First-principles data

InGaBi2 (001) surface [P-4m2, #115], 19.0 Å slab
functional: PBE+D4
calculated band gap: 0.00 eV